| compound | space group | system | theory | result | experiment |
|---|---|---|---|---|---|
| GaSiP | P21 | - | HSE | volume 21.9 Å³ per atom | - |
| paraelectric antimony sulfide iodide | Pnma | - | r²SCAN+rVV10 | density 5.17 g/cm³; cohesive energy 2.82 eV/atom | density = 5.33 g/cm³ (308 K, X-ray) |
| La2CF | P-3m1 | - | phonons alone in PBEsol, at 300 K | mean free path of electrons at 300 K 2.4 nm | - |
| NaTlCO3 | C2/m | - | r²SCAN+rVV10 | lowest optical vibration -20 cm⁻¹; highest vibration at Γ, with the longitudinal shift 1475 cm⁻¹ | - |
| Ta3Au7Cd6 | P4/mmm | - | r²SCAN+rVV10 | net magnetic moment 0.00 μB per atom | - |
| NaTl-type LiCd | - | - | r²SCAN | net magnetic moment 0.00 μB per atom | - |
| ThAuSi | I41md | - | r²SCAN | formation energy -0.85 eV per atom | - |
| Ba2HgMoO6 | Fm-3m | - | a calculation of effective masses (r²SCAN on HSE06's structure, without spin-orbit coupling) | mean hole mass in r2SCAN 0.65 mₑ; density-of-states mass of the electrons 5.67 mₑ; electron mass in the lightest direction 2.61 mₑ; electron mass in the heaviest direction 2.61 mₑ; electrons' distance to the next band at their edge 0.11 eV; density-of-states mass of the holes 7.71 mₑ | - |
| YScS2 | R-3m | pair: Sc Y | a learned potential | cost of the cheapest exchange of two atoms by a learned potential, in cells that it relaxed and DFT didn't 0.11 eV; height of the lowest other order in the smallest cells, or in any if it lies clearly below the crystal, by a learned potential, in cells that it relaxed and DFT didn't 1 meV per atom | - |
| CdSb2Br2 | R-3m | - | r²SCAN+rVV10 | formation energy -0.59 eV per atom | - |
| sodium metaaluminate (NaAlO2) | Fd-3m | gap: own, wavelength: 800, thickness: 500 | r²SCAN | theoretical height of the onset of absorption above the band gap 1.44 eV; theoretical Kane energy of the transition across the least direct gap 0.00 eV; spread of the onset of absorption between polarisations 0.00 eV; absorption coefficient at 800 nm 0.00 per μm; limiting solar efficiency of a film 500 nm thick 1.7 %; refractive index at 800 nm 1.60 | NaAlO2 (Pna21): refractive index = 1.566 (at 589 nm) |
| NiAs-type IrSb | - | compare: mixture | RPBE | volume in RPBE 20.33 Å³ per atom; formation energy in RPBE -0.156 eV per atom | - |
| Tl4BaV2O8 | I41/a | - | r²SCAN | volume 19.0 Å³ per atom | - |
| NdPt2B2C | I4/mmm | - | r²SCAN+rVV10 | formation energy -0.71 eV per atom | - |
| PdGeSb | P213 | - | r²SCAN | density 8.01 g/cm³; cohesive energy 3.68 eV/atom; states at Fermi level 0.544 per eV per atom | - |
| Cs3BiBr6 | P21/c | - | r²SCAN+rVV10 | lowest optical vibration 13 cm⁻¹; top vibration frequency 166 cm⁻¹ | - |